DFT results

orthorhombic Rb₂USe₃S (Immm)
functional: r2SCAN+rVV10
K_0: 32 GPa